the study of adsorption in HSE06 (starting from r2SCAN's structures) predicts that the (131) surface plane of orthorhombic CuAg5 (Cmmm, #65) has an adsorption energy of H by HSE06 of 0.01 eV, an adsorption energy of CO by HSE06 of -0.51 eV and an adsorption energy of H less that of CO by HSE06 of 0.52 eV.

r2SCAN meta-GGA predicts that orthorhombic Ti7Al3B20 (Pmmm, #47) has a net magnetic moment of 0.00 μB per atom.

an optimally tuned hybrid (PBE-based) predicts that hexagonal LiSr2BiSe (P63/mmc, #194) has a tuned share of exact exchange at short range of 40.0 % and a spread of the Wannier function that it's tuned on of 4.39 Å².

r2SCAN+rVV10 gives Bi2MnSe4 (C2/m) a formation energy of -0.58 eV per atom.